Computed values

At the TASK level, an O vacancy with 2 N in place of 2 O beside it near the interface of amorphous HfO2 on monolayer WS2 (at a depth of 1.1 Å in amorphous HfO$_2$ from interface 1) (remark: one site in one model; a metastable level in HSE06; involves a charge at which two N have bonded as N2 or its anion; includes a wider rearrangement of the stack; the same calculation in HSE06 missed its lab check) shows a trap energy above the valence band of 1L WS$_2$, +2/+1 transition of 1.18 eV.